## decomposition of surface-bound HCOOH to surface-bound CHOH and O on Mo(110) with 8.9 coadsorbed Cl atoms per nm², in-plane cell area 1.12 nm²
harmonic transition-state theory on r2SCAN+rVV10//rev-vdW-DF2 results
remark: the same calculation in rev-vdW-DF2 missed its lab check on clean surfaces' barriers; the layer rearranges into a higher form than its reference, and a lower one may exist
log10 of the forward rate constant in s⁻¹ (200 °C): 7.4
log10 of the forward rate constant in s⁻¹ (300 °C): 7.8
log10 of the forward rate constant in s⁻¹ (400 °C): 8.1
log10 of the backward rate constant in s⁻¹ (300 °C, per site at unit coverages): 1.9

## reaction Ir(MeCp)(chd)* → Ir(cyclo[CH2CHCHCHCHCH])(MeCp)* + H* on Ir(111), chd: 1,3-cyclohexadiene
harmonic transition-state theory on RPBE//rev-vdW-DF2 results
remark: the reactant is unbound in this method, so this means little
log10 of the forward rate constant in s⁻¹ (200 °C): 13.0
log10 of the forward rate constant in s⁻¹ (300 °C): 13.1
log10 of the forward rate constant in s⁻¹ (400 °C): 13.1

## the reaction CH2CHCHCH* → CHCHCHCH* + H* on Ru(0001)
harmonic transition-state theory on rev-vdW-DF2 results
remark: this method missed its lab check on barriers
log10 of the forward rate constant in s⁻¹ (200 °C): 10.6
log10 of the forward rate constant in s⁻¹ (300 °C): 10.9
log10 of the forward rate constant in s⁻¹ (400 °C): 11.2
log10 of the backward rate constant in s⁻¹ (300 °C, per site at unit coverages): 6.0

## CF3C(O)2CC(CF3)O(a) → CC(CF3)O(a) + CF3C(O)O(a) on the rhodium (211) surface
harmonic transition-state theory on RPBE//rev-vdW-DF2 results
log10 of the forward rate constant in s⁻¹ (200 °C): 11.0
log10 of the forward rate constant in s⁻¹ (300 °C): 11.4
log10 of the forward rate constant in s⁻¹ (400 °C): 11.8
log10 of the backward rate constant in s⁻¹ (300 °C, per site at unit coverages): -13.3

## CH2CCHCHCHCHCHCH* → CHCHCHCHCHCHCCH* + H* on the Al-terminated θ-CuAl2(001) surface
harmonic transition-state theory on RPBE//rev-vdW-DF2 results
log10 of the forward rate constant in s⁻¹ (200 °C): -5.3
log10 of the forward rate constant in s⁻¹ (300 °C): -2.1
log10 of the forward rate constant in s⁻¹ (400 °C): 0.2
log10 of the backward rate constant in s⁻¹ (300 °C, per site at unit coverages): 0.5

## bond-breaking step that turns adsorbed Ti(NH2)Cl into adsorbed Ti(NH2) plus chlorine adatom on N/Ti-terminated TiN(100)
harmonic transition-state theory on rev-vdW-DF2 results
remark: this method missed its lab check on barriers
log10 of the forward rate constant in s⁻¹ (200 °C): -4.4
log10 of the forward rate constant in s⁻¹ (300 °C): -1.4
log10 of the forward rate constant in s⁻¹ (400 °C): 0.7
log10 of the backward rate constant in s⁻¹ (300 °C, per site at unit coverages): 12.3

## the reaction CH3CH2OH* → CH2CH2OH* + H* on W(110)
harmonic transition-state theory on rev-vdW-DF2 results
remark: this method missed its lab check on barriers
log10 of the forward rate constant in s⁻¹ (200 °C): 6.2
log10 of the forward rate constant in s⁻¹ (300 °C): 7.2
log10 of the forward rate constant in s⁻¹ (400 °C): 7.8
log10 of the backward rate constant in s⁻¹ (300 °C, per site at unit coverages): 2.1
log10 of the reaction probability per collision from the gas (300 °C): -1.1

## bond-breaking step that turns adsorbed HCHO into adsorbed CH2 plus oxygen adatom on Al/Co-terminated CoAl(110)
harmonic transition-state theory on r2SCAN+rVV10//rev-vdW-DF2 results
remark: the same calculation in rev-vdW-DF2 missed its lab check on barriers; the slab's lower magnetic state isn't used
log10 of the forward rate constant in s⁻¹ (200 °C): 6.8
log10 of the forward rate constant in s⁻¹ (300 °C): 7.9
log10 of the forward rate constant in s⁻¹ (400 °C): 8.7
log10 of the backward rate constant in s⁻¹ (300 °C, per site at unit coverages): 0.8
log10 of the reaction probability per collision from the gas (300 °C): 0.0

## decomposition of adsorbed SiH2 to adsorbed SiH and adsorbed H on the silicon-terminated (10-11) face of hexagonal MoSi2
harmonic transition-state theory on RPBE//rev-vdW-DF2 results
remark: no saddle was found on the path
log10 of the forward rate constant in s⁻¹ (200 °C): 13.0
log10 of the forward rate constant in s⁻¹ (300 °C): 13.1
log10 of the forward rate constant in s⁻¹ (400 °C): 13.1
log10 of the backward rate constant in s⁻¹ (300 °C, per site at unit coverages): 8.6

## bond-breaking step that turns adsorbed C2H2 into adsorbed CHC plus hydrogen adatom on Al/Ir-terminated IrAl(110)
harmonic transition-state theory on rev-vdW-DF2 results
remark: this method missed its lab check on barriers
log10 of the forward rate constant in s⁻¹ (200 °C): -2.4
log10 of the forward rate constant in s⁻¹ (300 °C): 0.5
log10 of the forward rate constant in s⁻¹ (400 °C): 2.6
log10 of the backward rate constant in s⁻¹ (300 °C, per site at unit coverages): 3.1
log10 of the reaction probability per collision from the gas (300 °C): 0.0

## decomposition of surface-bound CH3CHCH to surface-bound CH3CCH and hydrogen adatom on Ni(111)
harmonic transition-state theory on optB88-vdW//rev-vdW-DF2 results
remark: the same calculation in rev-vdW-DF2 missed its lab check on barriers
log10 of the forward rate constant in s⁻¹ (200 °C): 9.6
log10 of the forward rate constant in s⁻¹ (300 °C): 10.1
log10 of the forward rate constant in s⁻¹ (400 °C): 10.5
log10 of the backward rate constant in s⁻¹ (300 °C, per site at unit coverages): 4.4

## elementary step CoH* + H* → Co* + H2* on CoSi2(111) with Si termination
harmonic transition-state theory on RPBE//rev-vdW-DF2 results
remark: probably too high; only an estimate, as no saddle converged
log10 of the forward rate constant in s⁻¹ (200 °C, per site at unit coverages): 11.5
log10 of the forward rate constant in s⁻¹ (300 °C, per site at unit coverages): 12.3
log10 of the forward rate constant in s⁻¹ (400 °C, per site at unit coverages): 12.9
log10 of the backward rate constant in s⁻¹ (300 °C, per site at unit coverages): 12.3